DFT results

1. HfSn₂S₂Te₃Se (space group P1): rVV10 volume 29 Å³/atom
2. SrAg₄ (100) surface (space group I4/mmm), film 8.6 angstroms in thickness: HSE06 hybrid DFT work function 3.2 eV